DFT results

Si(100)-(2×1), with one H on each dimer atom, etch step (*Si)2(*SiH)SiF + HF(g) + NH3(g) → (*Si)(*SiH)SiF2 + *SiH + NH3(g) (HF breaking the Si-Si back bond, with NH3 as the proton's relay), 1.18 nm² cell; transition-state theory on r2SCAN+rVV10 (remark: this method missed its lab check on barriers); log10 of the rate coefficient in s⁻¹ for crossing the activation barrier from the adsorbed state, 25 °C: -0.3; log10 of the rate coefficient in s⁻¹ for crossing the activation barrier from the adsorbed state, 250 °C: 5.2; log10 of the rate coefficient in s⁻¹ for crossing the activation barrier from the adsorbed state, 600 °C: 8.1